* Ni3Cu3Sb2 (space group Pmm2, orthorhombic): LDA calculated band gap 0.00 eV
* Mg5ZnO6 (space group C2/m), +3% shear strain between [001] and [010]: r²SCAN+rVV10 calculated band gap 4.30 eV